Simulation summary

r²SCAN run on amorphous In-Ga-Zn oxide (In:Ga:Zn = 4:2:3), In atom (with a share of the trapped electrons; neighbours O at 2.08, 2.13, 2.23 and 2.52 Å; nearest metal Ga at 2.69 Å; 1.69 Å from the defect) at an O vacancy (charge 0; the missing O was bonded to 1 In, 1 Ga and 1 Zn; nearest metals Ga at 1.5 Å, In at 1.7 Å, Zn at 2.3 Å, In at 3.2 Å and Zn at 3.4 Å) (remark: such values missed their lab check, which had only other elements; a learned potential made the glass) finished: QCC C_Q for In-115 = -351 MHz, ηQ = 0.39
LAK on r2SCAN geometries run on amorphous InGaZnO4, In atom (bonded to 4 O and 1 H; to 4 O without the defect; 2.17 Å from the defect) at interstitial H (charge -1; as H on metal; nearest metals In at 1.8 Å, Zn at 2.0 Å, In at 2.2 Å, In at 2.7 Å and Zn at 2.8 Å) (remark: such values missed their lab check, which had only other elements; a learned potential made the glass; usually not the lowest form at this charge; the sign means little, as η is near 1) finished: QCC C_Q for In-115 = -279 MHz
HSE06 on r2SCAN geometries run on amorphous In-Ga mixed oxide with a molar In-to-Ga ratio of 3:1, In atom (bonded to 5 O and 1 H; to 6 O without the defect; 2.20 Å from the defect) at an O vacancy holding two H (charge +2; as one H on metal and a hydroxyl; the missing O was bonded to 1 In and 2 Ga; nearest metals Ga at 1.7 Å, Ga at 2.2 Å, In at 2.4 Å, In at 3.2 Å and Ga at 3.4 Å) (remark: such values missed their lab check, which had only other elements; a learned potential made the glass; includes a lasting rearrangement of the glass) finished: QCC C_Q for In-115 = 262 MHz
r²SCAN run on amorphous mixed oxide of indium, gallium and zinc in the atomic proportions 1:3:6, In atom (bonded to 5 O; 3.59 Å from the defect) at an O vacancy (charge +2; the missing O was bonded to 2 In, 1 Ga and 1 Zn; nearest metals In at 2.0 Å, Zn at 2.2 Å, Ga at 2.3 Å, In at 2.7 Å and Zn at 3.3 Å) (remark: such values missed their lab check, which had only other elements; a learned potential made the glass; includes a lasting rearrangement of the glass) finished: QCC C_Q for In-115 = 276 MHz, ηQ = 0.39
HSE06 on r2SCAN geometries run on amorphous mixed oxide of indium, gallium and zinc in the atomic proportions 3:1:1, In atom (bonded to 5 O; to 6 O without the defect; 2.59 Å from the defect) at an O vacancy (charge 0; the missing O was bonded to 4 In; nearest metals In at 1.9 Å, In at 2.0 Å, In at 2.6 Å, In at 2.6 Å and In at 3.6 Å) (remark: such values missed their lab check, which had only other elements; a learned potential made the glass) finished: QCC C_Q for In-115 = -243 MHz
HSE06 on r2SCAN geometries run on amorphous mixed oxide of indium, gallium and zinc in the atomic proportions 4:1:1, In atom (bonded to 5 O and 1 H; to 6 O without the defect; 1.89 Å from the defect) at an O vacancy holding one H (charge -1; as H on metal; the missing O was bonded to 3 In and 1 Ga; nearest metals In at 1.6 Å, In at 1.7 Å, In at 2.5 Å, In at 3.3 Å and In at 3.4 Å) (remark: such values missed their lab check, which had only other elements; a learned potential made the glass; it may ionize in a larger cell; metals trap two of the electrons, and in HSE06 such forms are almost never as stable as charge +1) finished: QCC C_Q for In-115 = 126 MHz
r²SCAN run on amorphous In-Ga-Zn oxide (In:Ga:Zn = 3:1:2), In atom (bonded to 6 O; 3.94 Å from the defect) at interstitial H (charge -1; as a hydroxyl; nearest metals Ga at 2.5 Å, In at 2.8 Å, Zn at 2.8 Å, Zn at 3.2 Å and Ga at 3.3 Å) (remark: such values missed their lab check, which had only other elements; a learned potential made the glass; it may ionize in a larger cell; metals trap two of the electrons, and in HSE06 such forms are almost never as stable as charge +1) finished: QCC C_Q for In-115 = 249 MHz, ηQ = 0.70
r²SCAN run on amorphous In-Ga mixed oxide with a molar In-to-Ga ratio of 1:5, In atom (bonded to 5 O at 2.05 to 2.32 Å), undefected host, quenched structure no. 1 (remark: such values missed their lab check, which had only other elements; a learned potential made the glass) finished: QCC C_Q for In-115 = -292 MHz, ηQ = 0.58
LAK on r2SCAN geometries run on amorphous mixed oxide of indium, gallium and zinc in the atomic proportions 5:1:3, In atom (with a share of the trapped electrons; neighbours O at 2.13, 2.23, 2.29, 2.31 and 2.50 Å; nearest metal In at 2.98 Å; 1.99 Å from the defect) at an O vacancy (charge 0; the missing O was bonded to 2 In, 1 Ga and 1 Zn; nearest metals In at 1.6 Å, In at 2.0 Å, Zn at 2.5 Å, Ga at 2.8 Å and Zn at 3.6 Å) (remark: such values missed their lab check, which had only other elements; a learned potential made the glass) finished: QCC C_Q for In-115 = 165 MHz, ηQ = 0.38
r2SCAN with semicore states run on amorphous In2O3, In atom (bonded to 5 O at 2.02 to 2.47 Å), undefected host, quenched structure no. 2 (remark: such values missed their lab check, which had only other elements; a learned potential made the glass) finished: QCC C_Q for In-115 = -419 MHz
LAK on r2SCAN geometries run on amorphous In-Zn mixed oxide with a molar In-to-Zn ratio of 2:1, In atom (bonded to 5 O; 3.44 Å from the defect) at interstitial H (charge -1; as H on metal; nearest metals In at 1.8 Å, In at 2.1 Å, In at 2.7 Å, Zn at 3.1 Å and Zn at 3.4 Å) (remark: such values missed their lab check, which had only other elements; a learned potential made the glass; usually not the lowest form at this charge) finished: QCC C_Q for In-115 = 158 MHz
LAK on r2SCAN geometries run on amorphous In-Zn oxide (In:Zn = 5:1), In atom (bonded to 4 O; to 5 O without the defect; 2.68 Å from the defect) at an O vacancy (charge 0; the missing O was bonded to 4 In; nearest metals In at 2.1 Å, In at 2.2 Å, In at 2.6 Å, In at 2.7 Å and Zn at 3.3 Å) (remark: such values missed their lab check, which had only other elements; a learned potential made the glass; the structure isn't a minimum in HSE06) finished: QCC C_Q for In-115 = 302 MHz
r²SCAN run on amorphous mixed oxide of indium, gallium and zinc in the atomic proportions 10:1:1, In atom (bonded to 5 O; to 4 O without the defect; 2.52 Å from the defect) at interstitial H (charge +1; as a hydroxyl; nearest metals In at 2.5 Å, In at 2.7 Å, Zn at 2.7 Å, In at 2.9 Å and In at 3.1 Å) (remark: such values missed their lab check, which had only other elements; a learned potential made the glass; the sign means little, as η is near 1) finished: QCC C_Q for In-115 = 292 MHz, ηQ = 0.99
LAK on r2SCAN geometries run on amorphous mixed oxide of indium, gallium and zinc in the atomic proportions 2:3:1, In atom (bonded to 5 O; to 6 O without the defect; 2.30 Å from the defect) at an O vacancy (charge 0; the missing O was bonded to 1 In and 2 Ga; nearest metals Ga at 1.4 Å, Ga at 1.7 Å, In at 2.3 Å, Ga at 3.5 Å and Zn at 3.6 Å) (remark: such values missed their lab check, which had only other elements; a learned potential made the glass) finished: QCC C_Q for In-115 = -201 MHz
HSE06 on r2SCAN geometries run on amorphous mixed oxide of indium, gallium and zinc in the atomic proportions 2:2:1, In atom (bonded to 6 O; 3.39 Å from the defect) at interstitial H (charge -1; as H on metal; nearest metals In at 1.9 Å, In at 2.0 Å, Ga at 2.8 Å, Ga at 3.0 Å and In at 3.3 Å) (remark: such values missed their lab check, which had only other elements; a learned potential made the glass; usually not the lowest form at this charge; the sign means little, as η is near 1) finished: QCC C_Q for In-115 = 173 MHz
HSE06 on r2SCAN geometries run on amorphous mixed oxide of indium, gallium and zinc in the atomic proportions 2:1:3, In atom (bonded to 5 O at 2.10 to 2.20 Å), undefected host, quenched structure no. 2 (remark: such values missed their lab check, which had only other elements; a learned potential made the glass) finished: QCC C_Q for In-115 = 251 MHz
HSE06 on r2SCAN geometries run on amorphous In-Ga mixed oxide with a molar In-to-Ga ratio of 1:1, In atom (bonded to 6 O; 2.71 Å from the defect) at interstitial H (charge -1; as a hydroxyl; nearest metals In at 2.6 Å, In at 2.7 Å, Ga at 2.8 Å, In at 2.8 Å and In at 3.0 Å) (remark: such values missed their lab check, which had only other elements; a learned potential made the glass; the structure isn't a minimum in HSE06; metals trap two of the electrons, and in HSE06 such forms are almost never as stable as charge +1; includes a lasting rearrangement of the glass; the sign means little, as η is near 1) finished: QCC C_Q for In-115 = 238 MHz
LAK on r2SCAN geometries run on amorphous mixed oxide of indium, gallium and zinc in the atomic proportions 2:1:1, In atom (bonded to 5 O; to 6 O without the defect; 2.47 Å from the defect) at an O vacancy holding one H (charge +1; as H on metal; the missing O was bonded to 4 In; nearest metals In at 2.0 Å, In at 2.3 Å, In at 2.5 Å, In at 2.7 Å and In at 3.6 Å) (remark: such values missed their lab check, which had only other elements; a learned potential made the glass) finished: QCC C_Q for In-115 = 340 MHz
HSE06 on r2SCAN geometries run on amorphous mixed oxide of indium, gallium and zinc in the atomic proportions 2:1:2, In atom (bonded to 5 O; 2.59 Å from the defect) at interstitial H (charge -1; as a hydroxyl; nearest metals In at 2.6 Å, Zn at 2.7 Å, In at 2.7 Å, In at 2.7 Å and In at 2.8 Å) (remark: such values missed their lab check, which had only other elements; a learned potential made the glass; it may ionize in a larger cell; metals trap two of the electrons, and in HSE06 such forms are almost never as stable as charge +1; includes a lasting rearrangement of the glass) finished: QCC C_Q for In-115 = -184 MHz
LAK on r2SCAN geometries run on amorphous In-Zn mixed oxide with a molar In-to-Zn ratio of 1:3, In atom (bonded to 5 O; 2.99 Å from the defect) at an O vacancy holding one H (charge -1; as H on metal; the missing O was bonded to 3 In and 1 Zn; nearest metals In at 1.7 Å, Zn at 2.0 Å, Zn at 2.2 Å, Zn at 2.7 Å and Zn at 3.0 Å) (remark: such values missed their lab check, which had only other elements; a learned potential made the glass; it may ionize in a larger cell; metals trap two of the electrons, and in HSE06 such forms are almost never as stable as charge +1) finished: QCC C_Q for In-115 = 173 MHz
r²SCAN run on amorphous mixed oxide of indium, gallium and zinc in the atomic proportions 5:1:6, In atom (bonded to 6 O; 2.85 Å from the defect) at interstitial H (charge -1; as a hydroxyl; nearest metals In at 2.6 Å, Zn at 2.6 Å, In at 2.7 Å, Zn at 2.7 Å and In at 2.8 Å) (remark: such values missed their lab check, which had only other elements; a learned potential made the glass; the structure isn't a minimum in HSE06; it may ionize in a larger cell; metals trap two of the electrons, and in HSE06 such forms are almost never as stable as charge +1) finished: QCC C_Q for In-115 = -188 MHz, ηQ = 0.59
HSE06 on r2SCAN geometries run on amorphous mixed oxide of indium, gallium and zinc in the atomic proportions 1:2:1, In atom (bonded to 5 O; 2.63 Å from the defect) at an O vacancy (charge 0; the missing O was bonded to 3 In; nearest metals In at 1.8 Å, In at 2.0 Å, In at 2.6 Å, Ga at 3.4 Å and Ga at 4.0 Å) (remark: such values missed their lab check, which had only other elements; a learned potential made the glass; includes a lasting rearrangement of the glass) finished: QCC C_Q for In-115 = -295 MHz
HSE06 on r2SCAN geometries run on amorphous In-Zn mixed oxide with a molar In-to-Zn ratio of 1:1, In atom (bonded to 6 O; 3.87 Å from the defect) at an O vacancy (charge +2; the missing O was bonded to 2 In and 1 Zn; nearest metals In at 2.0 Å, In at 2.1 Å, Zn at 2.8 Å, Zn at 3.3 Å and Zn at 3.5 Å) (remark: such values missed their lab check, which had only other elements; a learned potential made the glass) finished: QCC C_Q for In-115 = -159 MHz
r²SCAN run on amorphous In-Ga oxide (In:Ga = 2:1), In atom (bonded to 6 O; 3.26 Å from the defect) at an O vacancy (charge +2; the missing O was bonded to 1 In and 2 Ga; nearest metals Ga at 2.1 Å, In at 2.4 Å, Ga at 2.6 Å, In at 3.3 Å and In at 3.3 Å) (remark: such values missed their lab check, which had only other elements; a learned potential made the glass) finished: QCC C_Q for In-115 = 224 MHz, ηQ = 0.34